Simulation summary

When a Pd₈SnSb₂(100) slab (space group C2/m, monoclinic) (13.8 Å film) is calculated with BEEF-vdW, the electronic density of states near the Fermi level (within about 0.2 eV) is 0.434 states/eV per atom.
We ran hybrid DFT (HSE06) on Rb₃ErP₂O₈ (space group P-3m1, trigonal) and found that its calculated energy gap between occupied and unoccupied states is 6.043 eV and its max. atomic spin moment m_s is 2.956 μB.